Computed values

At the r²SCAN+rVV10 level, the thallium indium zirconium chloride TlInZrCl6 in P-31c shows an enthalpy of formation of -1.70 eV atom⁻¹.

At the r²SCAN+U level, the strontium titanium oxide Sr2Ti13O22 in C2 shows a conduction-band density-of-states effective mass of 6.5 mₑ, an effective density of states in the conduction band at 300 K of 4.1e+20 per cm³, an E(next same-spin CB) − E(lowest CB) of 0.00 eV, an effective mass (holes) of 11 mₑ, a hole density-of-states effective mass of 6.8 mₑ and a valence band effective density of states N_v at 300 K of 4.4e+20 per cm³.

According to r²SCAN+U, Nd4V5Si4O22 in P-1 has an incompressibility of 167 GPa.

According to r2SCAN, Sr2Pt3AuAs4 in P-4m2 has an imaginary part of the dielectric constant due to interband transitions at 0.5 eV of 44, an imaginary part of the dielectric constant due to interband transitions at 0.75 eV of 30, an imaginary part of the dielectric constant due to interband transitions at 1 eV of 34, an imaginary part of the dielectric constant due to interband transitions at 1.25 eV of 31, an imaginary part of the dielectric constant due to interband transitions at 1.5 eV of 21 and an imaginary part of the dielectric constant due to interband transitions at 2 eV of 9.5.